DFT results

When Rb2LaDyS4 (P2/m) is calculated with r2SCAN+rVV10 shifted to the HSE06 gap, the long-wavelength index of refraction is 2.14, the ε_inf is 4.58, the n(589 nm) is 2.24, the double refraction at long wavelengths is 0.099, the 589 nm birefringence is 0.125 and the reciprocal dispersive power is 15.